DFT results

* cubic perovskite CaSnO3 [Pm-3m]: PBE+D3(BJ) (remark: doubtful: it includes the strain energy of another functional's geometry) formation energy -2.18 eV per atom